DFT results

Task: estimate the r2SCAN shifted to the HSE06 gap result for strontium calcium neptunium nitride (Sr2CaNpN4) (Fmm2, #42).
Answer: RI (long-wavelength limit) 2.52, optical dielectric constant 6.37, n(589 nm) 2.76, birefringence Δn at long wavelengths 0.032, refractive-index anisotropy at 589 nm 0.194 and direct-transition absorption onset at α = 1 × 10⁴ cm⁻¹ 2.79 eV

Task: estimate the DFT (r2SCAN) result for YbRu2O6 (P-31m).
Answer: mean net atomic charge of Yb from Bader analysis 2.18 e, mean net atomic charge of Ru from Bader analysis 2.02 e and mean net atomic charge of O from Bader analysis -1.04 e

Q: What does DFT (r2SCAN) give for Ag4Au3 (Immm)?
A: The mean net atomic charge of Ag from Bader analysis is 0.18 e and the mean net atomic charge of Au from Bader analysis is -0.24 e.

Q: What does r2SCAN+rVV10 give for ThBi (Pm-3m)?
A: The DOS at the Fermi level is 0.55 per eV per atom.

Q: What does r2SCAN+rVV10 give for C15H11MnN12 (P-1, #2)?
A: The mean atomic volume is 10.5 Å3/atom.

Task: estimate the r2SCAN+U result for cesium potassium cerium iodide (CsK2CeI6) (R3, #146).
Answer: net magnetic moment μ 0.10 μB per atom

Task: estimate the DFT (r2SCAN) result for LaMgZn4 intermetallic (P6/mmm, #191).
Answer: plasma energy 4.71 eV, rms band velocity at the Fermi level 5.40 ×10⁵ m/s, ρλ 13.4 ×10⁻¹⁶ Ω m², lowest plasma frequency ωp 3.61 eV, plasma frequency along the direction where it is highest 5.17 eV and product of bulk resistivity and mean free path (ρ0λ) along the optimal axis 11.5 ×10⁻¹⁶ Ω m²

Task: estimate the DFT (r2SCAN) result for Ta6Mo5Ir intermetallic (Immm, #71).
Answer: unscreened Drude plasma frequency ħω_p 5.54 eV, smallest eigenvalue of the unscreened plasma frequency tensor 5.28 eV, lowest plasmon excitation energy 15.14 eV, solar absorptance at zero transmittance 37 %, visible light transmittance of a 10 nm film 18 % and width of the hyperbolic region 0.00 eV